Simulation summary

formula & theory & remark & thermochemical threshold at 0 K [eV] \\
\hline
NiF⁻ + OH channel of dissociative attachment to NiF(OH) in the gas phase & r2SCAN-D4//ωB97X-D3(BJ) & not checked against measurements; a ground state's spin is unsure & 2.72 \\